Sr₂BeP₂ (100) surface (space group Cmc2₁, No. 36), film thickness 7.9 Å; DFT (r2SCAN); specific surface energy: 1.0 J m⁻²